Simulation summary

We ran CCSD(T)//ωB97X-D3(BJ) on the homogeneous gas reaction ZrF4 + GeH3 → ZrF3 + GeH3F (abstraction route) (remark: the same calculation in ωB97M-V missed its lab check on activation energies; the saddle lies below the separated products; its basis overbinds saddles with such heavy atoms, so the barrier is probably too low) and found that its ΔH‡ (298 K, doublet path, vs. separated reactants) is 86.8 kJ/mol.
We ran r2SCAN-D4//ωB97X-D3(BJ) on the gas-phase oxidative addition of HBr to CuCl to form CuHBrCl (remark: the same calculation in ωB97M-V missed its lab check on activation energies) and found that its activation enthalpy at 298 K relative to the separated reactants on the triplet surface is 163.8 kJ/mol.
We ran ωB97M-V//ωB97X-D3(BJ) on the gas-phase proton-transfer reaction W(CH3O)Cl4 + CH3OH → W(CH3O)2Cl3 + HCl (remark: this method missed its lab check on activation energies; strong spin-orbit coupling is left out) and found that its ΔH‡ (298 K, doublet path, vs. separated reactants) is -23.2 kJ/mol.
We ran r2SCAN-D4//ωB97X-D3(BJ) on the gas-phase proton-transfer reaction Si(CH3)4 + CH3SH → Si(CH3)3(SCH3) + CH4 (remark: the same calculation in ωB97M-V missed its lab check on activation energies) and found that its enthalpy of the singlet transition state relative to the separated reactants at 298 K is 202.9 kJ/mol.
When the gas-phase oxidative addition NbCp(CO)3 + CH3CH2I → Nb(C2H5)CpI(CO)3 is calculated with PW6B95-D3(BJ)//ωB97X-D3(BJ) (remark: the same calculation in ωB97M-V missed its lab check on activation energies; backside and radical paths weren't searched), the enthalpy of the singlet transition state relative to the separated reactants at 298 K is 2.8 kJ/mol.
When the gas-phase protolysis SnCl4 + HN(CH3)2 → Sn(N(CH3)2)Cl3 + HCl is calculated with ωB97M-V//ωB97X-D3(BJ) (remark: this method missed its lab check on activation energies; the saddle lies below the separated products), the enthalpy of the singlet transition state relative to the separated reactants at 298 K is 35.2 kJ/mol.
When the gas-phase proton-transfer reaction WO2Cl2 + PH3 → WO2(PH2)Cl + HCl is calculated with PBE0-D3(BJ)//ωB97X-D3(BJ) (remark: the same calculation in ωB97M-V missed its lab check on activation energies), the enthalpy of the singlet transition state relative to the separated reactants at 298 K is 99.2 kJ/mol.
We ran PW6B95-D3(BJ)//ωB97X-D3(BJ) on the gas-phase ligand exchange SiH2I2 + SiH2I2 → SiHI3 + SiH3I (remark: not checked against measurements) and found that its enthalpy of the singlet transition state relative to the separated reactants at 298 K is 147.7 kJ/mol.
We ran PW6B95-D3(BJ)//ωB97X-D3(BJ) on the reaction MoO2F2(g) + Si2Cl6(g) → MoO2(SiCl3)F(g) + SiCl3F(g) (remark: not checked against measurements) and found that its enthalpy of the singlet transition state relative to the separated reactants at 298 K is 167.5 kJ/mol.
When the gas-phase silylation ReF6 + Si2Cl6 → Re(SiCl3)F5 + SiCl3F is calculated with ωB97M-V//ωB97X-D3(BJ) (remark: not checked against measurements; strong spin-orbit coupling is left out), the ΔH‡ (298 K, doublet path, vs. separated reactants) is 228.9 kJ/mol.
We ran ωB97M-V//ωB97X-D3(BJ) on the gas-phase protolysis WOCl4 + CH3C(O)OH → WO(CH3C(O)O)Cl3 + HCl (remark: this method missed its lab check on activation energies) and found that its enthalpy of the singlet transition state relative to the separated reactants at 298 K is -19.4 kJ/mol.
When the reaction MoBr4(g) + Si2Cl6(g) → Mo(SiCl3)Br3(g) + SiBrCl3(g) is calculated with PW6B95-D3(BJ)//ωB97X-D3(BJ) (remark: not checked against measurements), the activation enthalpy at 298 K relative to the separated reactants on the triplet surface is 139.1 kJ/mol.
When the homogeneous gas reaction RhH(PF3)4 + H → Rh(PF3)4 + H2 (abstraction by H) is calculated with PBE0-D3(BJ)//ωB97X-D3(BJ) (remark: the same calculation in ωB97M-V missed its lab check on activation energies), the ΔH‡ (298 K, doublet path, vs. separated reactants) is -6.1 kJ/mol.
When the gas-phase reaction MoO2(acac)2 + SiH(NH2)3 → MoH(O)2(acac) + Si(NH2)3(OC(CH3)(CHC(O)(CH3))) (second reactant: a molecular model of a hydride on nitride; surface modeled: silicon nitride; acac: acetylacetonate) is calculated with r2SCAN-D4//ωB97X-D3(BJ) (ωB97X-V for some structures) (remark: not checked against measurements; part of the path wasn't followed, so the barrier may be higher), the enthalpy of the singlet transition state relative to the separated reactants at 298 K is 110.9 kJ/mol.
When the gas-phase silylation SiBr4 + Si2Cl6 → SiBr3SiCl3 + SiBrCl3 is calculated with PW6B95-D3(BJ)//ωB97X-D3(BJ) (remark: not checked against measurements), the enthalpy of the singlet transition state relative to the separated reactants at 298 K is 297.2 kJ/mol.
When the gas-phase protolysis RhF5I + HI → RhF4I2 + HF is calculated with r2SCAN-D4//ωB97X-D3(BJ) (remark: the same calculation in ωB97M-V missed its lab check on activation energies; spin-contaminated; a ground state's spin is unsure; a far lower saddle may exist), the 298 K activation enthalpy along the spin-quartet route from the free reactants is -54.4 kJ/mol.
We ran PW6B95-D3(BJ)//ωB97X-D3(BJ) on gas-phase Al(CH3CH(CH3)O)(CH3)2 + CH3CH2OH → Al(CH3CH(CH3)O)(CH3CH2O)(CH3) + CH4 (remark: the same calculation in ωB97M-V missed its lab check on activation energies) and found that its enthalpy of the singlet transition state relative to the separated reactants at 298 K is -18.2 kJ/mol.
We ran ωB97M-V//ωB97X-D3(BJ) on the gas-phase proton-transfer reaction SiF4 + CH3C(O)OH → SiF3OC(CH3)(O) + HF (remark: this method missed its lab check on activation energies; the saddle lies below the separated products; part of the path wasn't followed, so the barrier may be higher) and found that its enthalpy of the singlet transition state relative to the separated reactants at 298 K is 33.0 kJ/mol.
We ran r2SCAN-D4//ωB97X-D3(BJ) on the gas-phase proton-transfer reaction WCl2F3 + HF → WClF4 + HCl (remark: the same calculation in ωB97M-V missed its lab check on activation energies; the saddle lies below the separated products; strong spin-orbit coupling is left out) and found that its ΔH‡ (298 K, doublet path, vs. separated reactants) is -35.6 kJ/mol.
We ran PBE0-D3(BJ)//ωB97X-D3(BJ) on the ligand redistribution HfCl4(g) + GeH4(g) → HfHCl3(g) + GeH3Cl(g) (remark: not checked against measurements) and found that its enthalpy of the singlet transition state relative to the separated reactants at 298 K is 133.3 kJ/mol.
When the gas-phase proton-transfer reaction SiF2I2 + HI → SiFI3 + HF is calculated with r2SCAN-D4//ωB97X-D3(BJ) (remark: the same calculation in ωB97M-V missed its lab check on activation energies), the enthalpy of the singlet transition state relative to the separated reactants at 298 K is 161.0 kJ/mol.
When the gas-phase protolysis SiF2(CH3)(N(CH3)2) + HF → SiF3N(CH3)2 + CH4 is calculated with r2SCAN-D4//ωB97X-D3(BJ) (remark: the same calculation in ωB97M-V missed its lab check on activation energies), the enthalpy of the singlet transition state relative to the separated reactants at 298 K is 106.7 kJ/mol.
When the gas-phase ligand exchange Rh(Me-amd)(CO)2 + GeH4 → RhH(CO)2 + GeH3N(C(CH3)(NCH3))(CH3) (Me-amd: N,N'-dimethylacetamidinate) is calculated with PBE0-D3(BJ)//ωB97X-D3(BJ) (remark: not checked against measurements; the saddle lies below the separated products), the enthalpy of the singlet transition state relative to the separated reactants at 298 K is 54.0 kJ/mol.
We ran PW6B95-D3(BJ)//ωB97X-D3(BJ) (ωB97X-V for some structures) on the gas-phase addition reaction of MoOCl3 with Si2H6 giving Mo(SiH3O)(SiH3)Cl3 (remark: not checked against measurements) and found that its ΔH‡ (298 K, doublet path, vs. separated reactants) is 62.4 kJ/mol.
When the gas-phase proton-transfer reaction Mo(OH)3Cl2 + H2O → Mo(OH)4Cl + HCl is calculated with r2SCAN-D4//ωB97X-D3(BJ) (remark: the same calculation in ωB97M-V missed its lab check on activation energies; the saddle lies below the separated products), the ΔH‡ (298 K, doublet path, vs. separated reactants) is 2.2 kJ/mol.
We ran ωB97M-V//ωB97X-D3(BJ) on the gas-phase oxidative addition of CH4 to Rh(CH2CHCH2)(CO)2 to form RhH(CH2CHCH2)(CH3)(CO)2 (remark: this method missed its lab check on activation energies) and found that its enthalpy of the singlet transition state relative to the separated reactants at 298 K is 156.0 kJ/mol.
When the ligand redistribution SnCl4(g) + Ga(CH3)3(g) → Sn(CH3)Cl3(g) + Ga(CH3)2Cl(g) is calculated with PBE0-D3(BJ)//ωB97X-D3(BJ) (remark: not checked against measurements), the enthalpy of the singlet transition state relative to the separated reactants at 298 K is 11.5 kJ/mol.
We ran r2SCAN-D4//ωB97X-D3(BJ) on the gas-phase protolysis Rh(acac)(cod) + (CH3)2NNH2 → Rh(CH3N(CH3)NH)(cod) + Hacac (Hacac: acetylacetone (enol), acac: acetylacetonate, cod: 1,5-cyclooctadiene) (remark: the same calculation in ωB97M-V missed its lab check on activation energies; the saddle lies below the separated products) and found that its enthalpy of the singlet transition state relative to the separated reactants at 298 K is 68.2 kJ/mol.
When the gas-phase abstraction Mo(PhEt)2 + CH3 → Mo(cyclo[C(CH2CH2)CHCHCHCHCH])(PhEt) + CH4 (PhEt: ethylbenzene) is calculated with ωB97M-V//ωB97X-D3(BJ) (remark: this method missed its lab check on activation energies), the ΔH‡ (298 K, doublet path, vs. separated reactants) is 54.1 kJ/mol.
When the gas-phase oxidative addition IrCp + H2O → IrHCp(OH) is calculated with r2SCAN-D4//ωB97X-D3(BJ) (remark: the same calculation in ωB97M-V missed its lab check on activation energies; strong spin-orbit coupling is left out), the enthalpy of the singlet transition state relative to the separated reactants at 298 K is -76.0 kJ/mol.
When the formation of CuOI and N2 from CuI and N2O by gas-phase O-atom transfer is calculated with PBE0-D3(BJ)//ωB97X-D3(BJ) (remark: the same calculation in ωB97M-V missed its lab check on activation energies; spin-contaminated; a lower saddle may exist; a far lower saddle may exist), the enthalpy of the singlet transition state relative to the separated reactants at 298 K is 115.6 kJ/mol.
We ran CCSD(T)//ωB97X-D3(BJ) on the gas-phase abstraction BCl3 + GeH3 → BCl2 + GeH3Cl (remark: the same calculation in ωB97M-V missed its lab check on activation energies; its basis overbinds saddles with such heavy atoms, so the barrier is probably too low) and found that its ΔH‡ (298 K, doublet path, vs. separated reactants) is 92.6 kJ/mol.